First-principles data

titanium disilicide (010) [Cmcm]/Co2MnGa(100) / r2SCAN+rVV10 / work of separation 4.83 J/m^2 / d_min (film–substrate) 2.12 Å / junction contact potential 0.889 eV